First-principles data

SevenNet-0 (machine-learned potential) gives monoclinic CaZrGeO₅ (C2/c, No. 15) a maximum phonon frequency at Γ (simulation cell) of 809.4 cm^-1.
PBEsol predicts that orthorhombic ScSbGa₂O₆ (Pcc2, No. 27) has a maximum phonon frequency at Γ (simulation cell) of 720.2 cm^-1.
PET-OMAD-S (machine-learned potential) gives tetragonal magnesium yttrium silicide (MgY₃Si₂) (P4/mmm, No. 123) a maximum phonon frequency at Γ (simulation cell) of 248.3 cm^-1.
r2SCAN gives monoclinic copper scandium oxide (CuScO₂) (C2/m, No. 12) a maximum phonon frequency at Γ (simulation cell) of 700.8 cm^-1.
PBEsol predicts that monoclinic CsGeFBr₂ (P2₁/m, No. 11) (remark: doubtful: two programs disagree under PBEsol) has a maximum phonon frequency at Γ (simulation cell) of 478.8 cm^-1.
GFN1-xTB (tight binding) gives monoclinic SnSi₃Ge₃C (Cm, No. 8) a maximum phonon frequency at Γ (simulation cell) of 462.4 cm^-1 and a formation energy referenced to the Cm phases of SnSi₆C and SnGe₆C of -48.14 meV per atom.
HSE06 predicts that monoclinic barium arsenide (BaAs₃) (P2₁/c, No. 14) has a maximum phonon frequency at Γ (simulation cell) of 270.7 cm^-1.
PBEsol predicts that rhombohedral rubidium chromium sulfide (RbCrS₂) (R3m, No. 160) has a maximum phonon frequency at Γ (simulation cell) of 314.4 cm^-1 and a max. atomic spin moment ms of 2.846 μ_B.